Relaxed structures from a DFT study of Al(CH3)2 adsorbed on Al-terminated RuAl(100) precovered with 5.6 Cl per nm²

They can include metastable forms and reference structures, such as a clean host or a free molecule. Learned potentials proposed many of the starting structures, and made any amorphous part.

A slab (Al49C2Cl6H6Ru36), relaxed in rev-vdW-DF2 with the first 48 atoms held:
99
Lattice="10.7907 0 0 -4.1503 9.9606 0 0 0 25" pbc="T T F"
Al 0 0 6
Al 4.15 0.83 6
Al 8.3 1.66 6
Al 1.66 2.49 6
Al 5.81 3.32 6
Al -0.83 4.15 6
Al 3.32 4.98 6
Al 7.471 5.81 6
Al 0.83 6.64 6
Al 4.98 7.471 6
Al -1.66 8.3 6
Al 2.49 9.131 6
Ru 2.075 0.415 7.496
Ru 6.225 1.245 7.496
Ru -0.415 2.075 7.496
Ru 3.735 2.905 7.496
Ru 7.886 3.735 7.496
Ru 1.245 4.565 7.496
Ru 5.395 5.395 7.496
Ru -1.245 6.225 7.496
Ru 2.905 7.056 7.496
Ru 7.055 7.886 7.496
Ru 0.415 8.716 7.496
Ru 4.565 9.546 7.496
Al 0 0 8.993
Al 4.15 0.83 8.993
Al 8.3 1.66 8.993
Al 1.66 2.49 8.993
Al 5.81 3.32 8.993
Al -0.83 4.15 8.993
Al 3.32 4.98 8.993
Al 7.471 5.81 8.993
Al 0.83 6.64 8.993
Al 4.98 7.471 8.993
Al -1.66 8.3 8.993
Al 2.49 9.131 8.993
Ru 2.075 0.415 10.489
Ru 6.225 1.245 10.489
Ru -0.415 2.075 10.489
Ru 3.735 2.905 10.489
Ru 7.886 3.735 10.489
Ru 1.245 4.565 10.489
Ru 5.395 5.395 10.489
Ru -1.245 6.225 10.489
Ru 2.905 7.056 10.489
Ru 7.055 7.886 10.489
Ru 0.415 8.716 10.489
Ru 4.565 9.546 10.489
Al 4.164 0.83 11.967
Al 8.287 1.667 11.961
Al 1.652 2.51 11.966
Al 5.804 3.364 11.999
Al -0.846 4.162 11.983
Al 3.372 4.981 11.996
Al 7.468 5.774 12.016
Al 0.816 6.675 11.983
Al 4.957 7.445 12.009
Al -1.667 8.287 11.992
Al 2.492 9.109 11.971
Al -4.132 9.934 11.968
Ru 1.233 4.61 13.446
Ru 2.106 0.461 13.475
Ru 6.228 1.235 13.463
Ru -0.438 2.031 13.466
Ru 3.703 2.873 13.532
Ru 7.928 3.705 13.548
Ru 2.885 7.038 13.535
Ru 7.037 7.837 13.483
Ru 0.373 8.731 13.535
Ru 4.597 9.586 13.51
Ru -1.218 6.235 13.593
Ru 5.415 5.441 13.849
Al 2.47 9.145 14.742
Al 5.827 3.225 14.764
Al 3.216 4.913 14.826
Al -4.063 9.929 14.844
Al 1.581 2.533 14.864
Al -0.747 4.089 14.879
Al 7.62 5.76 14.948
Al 4.906 7.657 14.943
Al -1.729 8.356 14.883
Al 4.182 0.831 14.986
Al 8.278 1.633 14.982
Al 0.825 6.693 15.006
Al 5.247 5.678 16.506
Cl 0.468 3.217 16.839
Cl -2.98 9.183 16.835
H 4.901 8.695 16.979
C 4.718 7.615 17.126
Cl 4.34 0.885 17.157
Cl 8.175 1.406 17.152
H 2.843 4.672 17.227
Cl 0.827 6.834 17.188
Cl 7.373 5.515 17.309
H 3.661 7.513 17.422
C 3.915 4.611 17.508
H 4.165 3.541 17.577
H 5.348 7.42 18.015
H 3.923 5.039 18.528

A slab (Al49C2Cl6H6Ru36), relaxed in rev-vdW-DF2 with the first 48 atoms held:
99
Lattice="10.7907 0 0 -4.1503 9.9606 0 0 0 25" pbc="T T F"
Al 0 0 6
Al 4.15 0.83 6
Al 8.3 1.66 6
Al 1.66 2.49 6
Al 5.81 3.32 6
Al -0.83 4.15 6
Al 3.32 4.98 6
Al 7.471 5.81 6
Al 0.83 6.64 6
Al 4.98 7.471 6
Al -1.66 8.3 6
Al 2.49 9.131 6
Ru 2.075 0.415 7.496
Ru 6.225 1.245 7.496
Ru -0.415 2.075 7.496
Ru 3.735 2.905 7.496
Ru 7.886 3.735 7.496
Ru 1.245 4.565 7.496
Ru 5.395 5.395 7.496
Ru -1.245 6.225 7.496
Ru 2.905 7.056 7.496
Ru 7.055 7.886 7.496
Ru 0.415 8.716 7.496
Ru 4.565 9.546 7.496
Al 0 0 8.993
Al 4.15 0.83 8.993
Al 8.3 1.66 8.993
Al 1.66 2.49 8.993
Al 5.81 3.32 8.993
Al -0.83 4.15 8.993
Al 3.32 4.98 8.993
Al 7.471 5.81 8.993
Al 0.83 6.64 8.993
Al 4.98 7.471 8.993
Al -1.66 8.3 8.993
Al 2.49 9.131 8.993
Ru 2.075 0.415 10.489
Ru 6.225 1.245 10.489
Ru -0.415 2.075 10.489
Ru 3.735 2.905 10.489
Ru 7.886 3.735 10.489
Ru 1.245 4.565 10.489
Ru 5.395 5.395 10.489
Ru -1.245 6.225 10.489
Ru 2.905 7.056 10.489
Ru 7.055 7.886 10.489
Ru 0.415 8.716 10.489
Ru 4.565 9.546 10.489
Al 0.03 0.004 11.985
Al 4.129 0.849 12.018
Al 8.295 1.675 11.964
Al 1.685 2.499 12.03
Al 5.756 3.316 12.021
Al -0.798 4.134 11.957
Al 3.355 4.926 12.001
Al 7.452 5.839 11.97
Al 0.805 6.633 11.967
Al 4.98 7.458 11.983
Al -1.662 8.322 11.982
Al 2.491 9.13 11.962
Ru 7.886 3.775 13.428
Ru 2.872 7.046 13.431
Ru 2.075 0.441 13.549
Ru 6.224 1.203 13.483
Ru 1.264 4.578 13.517
Ru -1.26 6.224 13.478
Ru 7.018 7.885 13.521
Ru 0.45 8.685 13.542
Ru 4.586 9.584 13.47
Ru -0.444 2.037 13.553
Ru 5.436 5.411 13.583
Ru 3.751 2.872 13.909
Al -0.847 4.161 14.73
Al 3.335 5.103 14.801
Al -1.678 8.296 14.761
Al 8.259 1.704 14.873
Al 5.977 3.29 14.894
Al 4.904 7.525 14.881
Al 2.568 9.08 14.87
Al 4.196 0.671 14.954
Al 1.497 2.501 14.979
Al 7.498 5.852 14.992
Al 0.784 6.621 14.971
Al -4.13 9.919 14.981
Al 3.483 2.894 16.572
Cl 3.666 8.339 16.827
Cl 7.288 2.39 16.871
H 0.515 2.272 17.001
C 1.463 2.821 17.138
Cl 0.63 6.549 17.149
Cl -3.987 9.708 17.15
Cl 7.619 5.963 17.157
Cl 4.167 0.815 17.295
H 1.221 3.871 17.37
H 3.584 5.348 17.482
C 4.103 4.391 17.694
H 5.183 4.597 17.654
H 1.829 2.333 18.062
H 3.837 4.151 18.739

A slab (Al49C2Cl6H6Ru36), relaxed in rev-vdW-DF2 with the first 48 atoms held:
99
Lattice="10.7907 0 0 -4.1503 9.9606 0 0 0 25" pbc="T T F"
Al 0 0 6
Al 4.15 0.83 6
Al 8.3 1.66 6
Al 1.66 2.49 6
Al 5.81 3.32 6
Al -0.83 4.15 6
Al 3.32 4.98 6
Al 7.471 5.81 6
Al 0.83 6.64 6
Al 4.98 7.471 6
Al -1.66 8.3 6
Al 2.49 9.131 6
Ru 2.075 0.415 7.496
Ru 6.225 1.245 7.496
Ru -0.415 2.075 7.496
Ru 3.735 2.905 7.496
Ru 7.886 3.735 7.496
Ru 1.245 4.565 7.496
Ru 5.395 5.395 7.496
Ru -1.245 6.225 7.496
Ru 2.905 7.056 7.496
Ru 7.055 7.886 7.496
Ru 0.415 8.716 7.496
Ru 4.565 9.546 7.496
Al 0 0 8.993
Al 4.15 0.83 8.993
Al 8.3 1.66 8.993
Al 1.66 2.49 8.993
Al 5.81 3.32 8.993
Al -0.83 4.15 8.993
Al 3.32 4.98 8.993
Al 7.471 5.81 8.993
Al 0.83 6.64 8.993
Al 4.98 7.471 8.993
Al -1.66 8.3 8.993
Al 2.49 9.131 8.993
Ru 2.075 0.415 10.489
Ru 6.225 1.245 10.489
Ru -0.415 2.075 10.489
Ru 3.735 2.905 10.489
Ru 7.886 3.735 10.489
Ru 1.245 4.565 10.489
Ru 5.395 5.395 10.489
Ru -1.245 6.225 10.489
Ru 2.905 7.056 10.489
Ru 7.055 7.886 10.489
Ru 0.415 8.716 10.489
Ru 4.565 9.546 10.489
Al 4.129 0.842 11.977
Al 8.31 1.647 11.971
Al 1.668 2.547 12.017
Al 5.795 3.293 11.956
Al -0.798 4.165 12.03
Al 3.269 4.961 12.014
Al 7.507 5.842 11.969
Al 0.817 6.586 12.003
Al 5 7.466 11.972
Al -1.665 8.283 11.993
Al 2.503 9.154 11.961
Al 6.623 9.955 11.977
Ru 5.415 5.363 13.422
Ru 2.033 0.42 13.465
Ru 6.184 1.243 13.5
Ru -0.389 2.06 13.536
Ru 7.844 3.727 13.467
Ru 2.895 7.095 13.464
Ru 0.452 8.718 13.46
Ru 4.573 9.501 13.501
Ru 3.772 2.904 13.575
Ru -1.225 6.248 13.592
Ru 7.053 7.922 13.584
Ru 1.236 4.573 13.851
Al 8.277 1.62 14.732
Al 7.451 5.822 14.751
Al 4.109 0.757 14.879
Al 1.743 2.402 14.922
Al -1.029 4.071 14.911
Al 3.445 5.059 14.872
Al 0.86 6.78 14.93
Al 4.957 7.404 14.879
Al -1.619 8.376 14.895
Al 2.529 9.193 14.943
Al 10.739 0.005 15.005
Al 5.838 3.289 14.986
Al 0.878 4.641 16.436
Cl 4.227 6.234 16.841
Cl -0.856 9.543 16.848
C -0.981 3.909 17.112
H 8.764 4.261 17.079
H 1.37 7.435 17.057
Cl 2.704 9.516 17.098
Cl 10.553 0.021 17.176
Cl 6.116 3.285 17.153
H -0.99 2.818 17.262
Cl 2.03 2.933 17.322
C 0.887 6.467 17.3
H -0.114 6.697 17.692
H -0.633 4.333 18.076
H 1.526 6.16 18.154

A slab (Al49C2Cl6H6Ru36), relaxed in rev-vdW-DF2 with the first 48 atoms held:
99
Lattice="10.7907 0 0 -4.1503 9.9606 0 0 0 25" pbc="T T F"
Al 0 0 6
Al 4.15 0.83 6
Al 8.3 1.66 6
Al 1.66 2.49 6
Al 5.81 3.32 6
Al -0.83 4.15 6
Al 3.32 4.98 6
Al 7.471 5.81 6
Al 0.83 6.64 6
Al 4.98 7.471 6
Al -1.66 8.3 6
Al 2.49 9.131 6
Ru 2.075 0.415 7.496
Ru 6.225 1.245 7.496
Ru -0.415 2.075 7.496
Ru 3.735 2.905 7.496
Ru 7.886 3.735 7.496
Ru 1.245 4.565 7.496
Ru 5.395 5.395 7.496
Ru -1.245 6.225 7.496
Ru 2.905 7.056 7.496
Ru 7.055 7.886 7.496
Ru 0.415 8.716 7.496
Ru 4.565 9.546 7.496
Al 0 0 8.993
Al 4.15 0.83 8.993
Al 8.3 1.66 8.993
Al 1.66 2.49 8.993
Al 5.81 3.32 8.993
Al -0.83 4.15 8.993
Al 3.32 4.98 8.993
Al 7.471 5.81 8.993
Al 0.83 6.64 8.993
Al 4.98 7.471 8.993
Al -1.66 8.3 8.993
Al 2.49 9.131 8.993
Ru 2.075 0.415 10.489
Ru 6.225 1.245 10.489
Ru -0.415 2.075 10.489
Ru 3.735 2.905 10.489
Ru 7.886 3.735 10.489
Ru 1.245 4.565 10.489
Ru 5.395 5.395 10.489
Ru -1.245 6.225 10.489
Ru 2.905 7.056 10.489
Ru 7.055 7.886 10.489
Ru 0.415 8.716 10.489
Ru 4.565 9.546 10.489
Al 0.003 0.04 12.023
Al 4.094 0.833 11.987
Al 8.325 1.656 11.986
Al 1.664 2.448 12.007
Al 5.818 3.302 11.964
Al -0.819 4.138 11.972
Al 3.307 4.978 11.971
Al 7.457 5.838 11.97
Al 0.824 6.651 11.966
Al 4.99 7.482 11.99
Al -1.641 8.324 12.004
Al 2.508 9.101 11.972
Ru 6.239 1.205 13.431
Ru 3.766 2.939 13.539
Ru 7.901 3.786 13.477
Ru 1.239 4.577 13.47
Ru 5.374 5.346 13.473
Ru -1.276 6.186 13.526
Ru 2.938 7.048 13.519
Ru 7.076 7.936 13.483
Ru 0.443 8.72 13.504
Ru -0.45 2.095 13.572
Ru 4.536 9.535 13.581
Ru 2.038 0.377 13.873
Al 4.246 0.86 14.771
Al 1.658 2.609 14.791
Al 0.85 6.628 14.754
Al 8.21 1.726 14.867
Al 5.877 3.271 14.878
Al 7.39 5.857 14.865
Al 5.04 7.403 14.863
Al -1.566 8.152 14.914
Al 10.606 0.02 15.002
Al -0.811 4.169 14.996
Al 3.293 4.998 14.978
Al 2.495 9.087 14.997
Al 1.85 0.342 16.567
Cl 6.913 2.601 16.85
Cl 6.275 6.613 16.826
H 5.508 9.62 17.038
Cl 3.122 5.134 17.137
C 10.628 0.173 17.187
Cl -0.687 4.282 17.171
Cl -1.441 8.271 17.238
Cl 2.525 8.998 17.174
H -0.4 1.197 17.521
H 3.698 1.779 17.706
H 2.174 2.677 17.73
C 2.605 1.665 17.801
H -3.912 9.57 18.05
H 2.399 1.298 18.822

A slab (Al48Cl6Ru36), relaxed in rev-vdW-DF2 with the first 48 atoms held:
90
Lattice="10.7907 0 0 -4.1503 9.9606 0 0 0 25" pbc="T T F"
Al 0 0 6
Al 4.15 0.83 6
Al 8.3 1.66 6
Al 1.66 2.49 6
Al 5.81 3.32 6
Al -0.83 4.15 6
Al 3.32 4.98 6
Al 7.471 5.81 6
Al 0.83 6.64 6
Al 4.98 7.471 6
Al -1.66 8.3 6
Al 2.49 9.131 6
Ru 2.075 0.415 7.496
Ru 6.225 1.245 7.496
Ru -0.415 2.075 7.496
Ru 3.735 2.905 7.496
Ru 7.886 3.735 7.496
Ru 1.245 4.565 7.496
Ru 5.395 5.395 7.496
Ru -1.245 6.225 7.496
Ru 2.905 7.056 7.496
Ru 7.055 7.886 7.496
Ru 0.415 8.716 7.496
Ru 4.565 9.546 7.496
Al 0 0 8.993
Al 4.15 0.83 8.993
Al 8.3 1.66 8.993
Al 1.66 2.49 8.993
Al 5.81 3.32 8.993
Al -0.83 4.15 8.993
Al 3.32 4.98 8.993
Al 7.471 5.81 8.993
Al 0.83 6.64 8.993
Al 4.98 7.471 8.993
Al -1.66 8.3 8.993
Al 2.49 9.131 8.993
Ru 2.075 0.415 10.489
Ru 6.225 1.245 10.489
Ru -0.415 2.075 10.489
Ru 3.735 2.905 10.489
Ru 7.886 3.735 10.489
Ru 1.245 4.565 10.489
Ru 5.395 5.395 10.489
Ru -1.245 6.225 10.489
Ru 2.905 7.056 10.489
Ru 7.055 7.886 10.489
Ru 0.415 8.716 10.489
Ru 4.565 9.546 10.489
Al 4.164 0.831 11.986
Al 8.287 1.659 11.986
Al 1.651 2.508 11.978
Al 5.814 3.321 11.983
Al -0.84 4.161 12
Al 3.34 4.975 11.964
Al 7.503 5.778 11.998
Al 0.798 6.673 11.998
Al 4.96 7.476 11.964
Al -1.65 8.29 12.001
Al 2.486 9.13 11.983
Al -4.141 9.942 11.978
Ru 2.094 0.459 13.495
Ru 6.225 1.245 13.51
Ru -0.434 2.031 13.495
Ru 3.707 2.884 13.545
Ru 1.242 4.611 13.466
Ru 5.425 5.401 13.51
Ru 2.875 7.05 13.509
Ru 7.058 7.839 13.466
Ru 4.594 9.566 13.544
Ru 7.924 3.712 13.567
Ru -1.245 6.225 13.628
Ru 0.377 8.738 13.567
Al 5.815 3.313 14.795
Al 3.332 4.98 14.766
Al 4.968 7.471 14.766
Al 2.486 9.137 14.794
Al 1.593 2.546 14.893
Al -0.757 4.101 14.917
Al -1.733 8.349 14.917
Al -4.083 9.904 14.893
Al 4.174 0.849 15.009
Al 8.277 1.641 15.009
Al 7.482 5.764 15.016
Al 0.818 6.687 15.016
Cl 0.51 3.265 16.84
Cl -2.999 9.186 16.84
Cl 4.248 1.117 17.155
Cl 8.2 1.375 17.155
Cl 7.267 5.562 17.166
Cl 1.034 6.89 17.165
